Ga2O2Se in I4/mmm by PBE → crystallographic density D<sub>x</sub> 5.967 g/cm^3, average nearest-neighbour interatomic distance 2.234 Å, lattice parameter a 3.577 Å, c 10.89 Å, average distance from the Ga site to its 4 nearest neighbors 2.018 Å
LiHTa<sub>2</sub>O<sub>6</sub> in #146 by PBEsol → crystallographic density D<sub>x</sub> 7.066 g/cm^3, average nearest-neighbour interatomic distance 1.797 Å, lattice parameter a 5.072 Å, average distance from the H site to its 6 nearest neighbors 2.224 Å
In<sub>4</sub>BAlAs<sub>5</sub>P in #8 by PBE → crystallographic density D<sub>x</sub> 4.984 g/cm^3, average nearest-neighbour interatomic distance 2.428 Å, lattice parameter a 18.26 Å, b lattice parameter 4.110 Å, c 8.228 Å, β angle of the conventional unit cell 103.0 °
Ga<sub>2</sub>Se<sub>2</sub>Te in #160 by rev-vdW-DF2 → crystallographic density D<sub>x</sub> 5.941 g/cm^3, average nearest-neighbour interatomic distance 2.644 Å, lattice parameter a 3.783 Å, c 28.76 Å, average distance from the Ga site to its 6 nearest neighbors 2.711 Å
Hf3ZrO8 in Amm2 by PBEsol → crystallographic density D<sub>x</sub> 9.611 g/cm^3, average nearest-neighbour interatomic distance 2.061 Å, lattice parameter a 3.561 Å, b lattice parameter 7.120 Å, c 10.29 Å, average distance from the Zr site to its 4 nearest neighbors 2.073 Å
Ba2ZrTiO6 in P4/mmm by PBEsol → crystallographic density D<sub>x</sub> 6.202 g/cm^3, average nearest-neighbour interatomic distance 2.173 Å, lattice parameter a 4.097 Å, c 8.131 Å, average distance from the Ba site to its 12 nearest neighbors 2.890 Å
LaBiGa<sub>2</sub>O<sub>6</sub> in #164 by PBE → crystallographic density D<sub>x</sub> 6.804 g/cm^3, average nearest-neighbour interatomic distance 2.037 Å, lattice parameter a 3.755 Å, c 11.66 Å, average distance from the Ga site to its 2 nearest neighbors 1.870 Å
K<sub>6</sub>TaNbO<sub>16</sub> in #5 by PBE → crystallographic density D<sub>x</sub> 3.300 g/cm^3, average nearest-neighbour interatomic distance 1.862 Å, lattice parameter a 10.63 Å, b lattice parameter 6.900 Å, c 10.62 Å, β angle of the conventional unit cell 99.01 °
B<sub>4</sub>PN<sub>3</sub> in #215 by PBE → crystallographic density D<sub>x</sub> 3.262 g/cm^3, average nearest-neighbour interatomic distance 1.670 Å, lattice parameter a 3.897 Å, average distance from the B site to its 4 nearest neighbors 1.691 Å
InAlAsP in Pm by PBE → crystallographic density D<sub>x</sub> 4.145 g/cm^3, average nearest-neighbour interatomic distance 2.463 Å, lattice parameter a 5.829 Å, b lattice parameter 4.122 Å, c 8.261 Å, β angle of the conventional unit cell 90.03 °
WMo3 in C2/m, Immm order by PBEsol → crystallographic density D<sub>x</sub> 12.72 g/cm^3, average nearest-neighbour interatomic distance 2.711 Å
BiHF2 in P4/mmm by PBEsol → crystallographic density D<sub>x</sub> 4.697 g/cm^3, average nearest-neighbour interatomic distance 2.202 Å, lattice parameter a 4.525 Å, c 4.282 Å, average distance from the Bi site to its 6 nearest neighbors 2.222 Å
Cu4SnBi10 in R3m by PBE (remark: doubtful: the cell's symmetry or starting geometry may have kept it from a lower structure) → crystallographic density D<sub>x</sub> 7.162 g/cm^3, average nearest-neighbour interatomic distance 2.654 Å, lattice parameter a 9.274 Å, c 23.00 Å, mean first-shell distance ⟨R⟩ for the Bi site 2.833 Å
HfZrSe4 in R-3m by PBE → crystallographic density D<sub>x</sub> 7.269 g/cm^3, average nearest-neighbour interatomic distance 2.685 Å, lattice parameter a 5.011 Å, c 18.46 Å, average distance from the Se site to its 4 nearest neighbors 2.861 Å
CaPbZrTiO<sub>6</sub> in #99 by PBEsol → crystallographic density D<sub>x</sub> 6.146 g/cm^3, average nearest-neighbour interatomic distance 2.050 Å, lattice parameter a 3.951 Å, c 8.347 Å, average distance from the Ca site to its 12 nearest neighbors 2.799 Å
Pd<sub>2</sub>Au<sub>3</sub>Cd<sub>2</sub>Si<sub>3</sub> in #10 by PBEsol → crystallographic density D<sub>x</sub> 10.78 g/cm^3, average nearest-neighbour interatomic distance 2.562 Å, lattice parameter a 6.270 Å, b lattice parameter 2.822 Å, c 9.931 Å, β angle of the conventional unit cell 102.8 °